First-principles data

crystal, space group, system, theory, remark, result
BaCaAg2P2 (barium calcium silver phosphide), P-3m1, hole carriers, HSE06 + spin-orbit coupling, -, maximum power factor per unit relaxation time (PF/τ) at 300 K 5.1 ×10¹⁰ W/(m K² s); maximum power factor per unit relaxation time (PF/τ) at 600 K 14 ×10¹⁰ W/(m K² s); maximum power factor per unit relaxation time (PF/τ) at 900 K 25 ×10¹⁰ W/(m K² s)
BaAgAs, P63/mmc, electrons, r2SCAN + spin-orbit coupling, "The undoped crystal's own electrons and holes change the coefficient by 10 μV/K or more up to 10¹⁸ per cm³ at 600 K and up to 10¹⁹ at 900 K, and the second set's often at heavier doping and lower temperature too. Those values, of which some even have their sign reversed, hang on the gap, and on giving electrons and holes the same relaxation time. r2SCAN usually makes a gap too narrow. HSE06 gives these bands a gap of 0.65 eV", maximum power factor per unit relaxation time (PF/τ) for Seebeck magnitudes ≥ 100 μV/K at 300 K 18 ×10¹⁰ W/(m K² s)
SrYAl3O7 (strontium yttrium aluminum oxide), Cmm2, electron carriers, HSE06 + spin-orbit coupling, -, maximum power factor per unit relaxation time (PF/τ) at 300 K 2.8 ×10¹⁰ W/(m K² s); maximum power factor per unit relaxation time (PF/τ) at 600 K 7.6 ×10¹⁰ W/(m K² s); maximum power factor per unit relaxation time (PF/τ) at 900 K 14 ×10¹⁰ W/(m K² s)
CdO (cadmium oxide), R3m, electron carriers, r2SCAN + spin-orbit coupling, "The undoped crystal's own electrons and holes change the coefficient by 10 μV/K or more up to 10¹⁸ per cm³ at 300 K, up to 10¹⁸ at 600 K and up to 10¹⁹ at 900 K, and the second set's often at heavier doping and lower temperature too. Those values hang on the gap, and on giving electrons and holes the same relaxation time. r2SCAN usually makes a gap too narrow. HSE06 gives these bands a gap of 1.05 eV", maximum power factor per unit relaxation time (PF/τ) for Seebeck magnitudes ≥ 100 μV/K at 600 K 2.5 ×10¹⁰ W/(m K² s); maximum power factor per unit relaxation time (PF/τ) for Seebeck magnitudes ≥ 100 μV/K at 900 K 5.0 ×10¹⁰ W/(m K² s)
LiTaO3 (lithium tantalum oxide), P2_13, hole carriers, r2SCAN + spin-orbit coupling, -, maximum power factor per unit relaxation time (PF/τ) at 300 K 30 ×10¹⁰ W/(m K² s); maximum power factor per unit relaxation time (PF/τ) at 600 K 33 ×10¹⁰ W/(m K² s); maximum power factor per unit relaxation time (PF/τ) at 900 K 33 ×10¹⁰ W/(m K² s)
InB3O6, C2, hole carriers, HSE06 + spin-orbit coupling, -, maximum power factor per unit relaxation time (PF/τ) at 300 K 6.7 ×10¹⁰ W/(m K² s); maximum power factor per unit relaxation time (PF/τ) at 600 K 13 ×10¹⁰ W/(m K² s); maximum power factor per unit relaxation time (PF/τ) at 900 K 17 ×10¹⁰ W/(m K² s)
KNaSe (potassium sodium selenide), Pnma, hole carriers, HSE06 + spin-orbit coupling, -, maximum power factor per unit relaxation time (PF/τ) at 300 K 7.6 ×10¹⁰ W/(m K² s); maximum power factor per unit relaxation time (PF/τ) at 600 K 15 ×10¹⁰ W/(m K² s); maximum power factor per unit relaxation time (PF/τ) at 900 K 19 ×10¹⁰ W/(m K² s)
CaYCuTe2Se, Cmcm, hole carriers, r2SCAN + spin-orbit coupling, "The undoped crystal's own electrons and holes change the coefficient by 10 μV/K or more up to 10¹⁹ per cm³ at 900 K, and the second set's often at heavier doping and lower temperature too. Those values hang on the gap, and on giving electrons and holes the same relaxation time. r2SCAN usually makes a gap too narrow. HSE06 gives these bands a gap of 1.01 eV", maximum power factor per unit relaxation time (PF/τ) for Seebeck magnitudes ≥ 100 μV/K at 300 K 3.1 ×10¹⁰ W/(m K² s)